First-principles data

Calculations on the (010) surface of YAl3N4 (space group Cm, #8) (8.2 Å slab) with HSE06@PBE yield a theoretical energy band gap of 2.99 eV.
With DFT (PBE), we obtain for the (111) surface of fcc Cd (22.7 Å slab) a theoretical energy band gap of 0.00 eV. Experimentally, bulk Cd (phase not stated) has a band gap of 0 eV (metallic, no gap).
With DFT (PBE), we obtain for the (110) surface of CoAu (space group P4/mmm) (3.9 Å film) a theoretical energy band gap of 0.00 eV.
With HSE06 hybrid DFT, we obtain for the (11-20) surface of SrLi4CTe (space group R3m, #160) (8.5 Å slab) (remark: doubtful: the cells may differ in a second way, such as a distortion that only some of them made, so their differences needn't come from the stated change) a theoretical energy band gap of 0.47 eV.
Calculations on the (100) surface of D022 TaGa3 (7.6 Å slab) with DFT (PBEsol) yield a theoretical energy band gap of 0.00 eV.
With HSE06@PBE, we obtain for monoclinic NaOH a theoretical energy band gap of 4.84 eV.
Calculations on the (110) surface of ZrSSe (space group Imma, #74) (10.7 Å slab) with HSE06@PBE yield a theoretical energy band gap of 1.58 eV. Experimentally, ZrSSe (P-3m1) has a band gap of 1.46 eV (single crystal, n-type, approximate).
With DFT (PBE), we obtain for a slab model of the (0001) surface of Ru (with a thickness of about 11 Å) a theoretical energy band gap of 0.00 eV.